Computed values

With r2SCAN meta-GGA, we obtain for La3Rh8Sn [R3m] a Sn-site V_zz of -2.02 ×10²¹ V/m² and a quadrupole asymmetry parameter for tin of 0.00.

Calculations on Tl2NiRh3F12 [R-3m] with r2SCAN+U yield a Tl-site V_zz of 0.10 ×10²¹ V/m², a quadrupole asymmetry parameter for thallium of 0.00, a Ni-site V_zz of 0.66 ×10²¹ V/m², a quadrupole asymmetry parameter for nickel of 0.00, a modulus of the nickel nuclear quadrupole coupling e²Qq/h of 2.58 MHz and a highest-frequency Ni NQR line of 1.29 MHz.